Simulation summary

Task: estimate the DFT (PBEsol) result for YAl(001) surface (Cmcm) (6.6 Å film).
Answer: mean NN distance 2.883 angstrom, slab thickness between the outermost nuclei 4.450 angstrom and separation of the closest pair of atoms 2.694 angstrom

Q: What does PET-OMat-S (machine-learned potential) give for Cu4Al3 (R-3)?
A: The second-order elastic constant C44 is 25.27 GPa and the Poisson's ratio (Hill) is 0.400.

Task: estimate the N12 result for Yb7Au3 (P63mc).
Answer: average DOS within approximately ±0.4 eV of the Fermi level 0.564 states/eV per atom

Task: estimate the HSE06 hybrid DFT result for FeNi2(001) surface (Cmcm) (5.2 Å film) (remark: doubtful: the cells may be in different spin or electronic states, so their differences needn't come from the stated change).
Answer: magnetic moment 1.62 μB/atom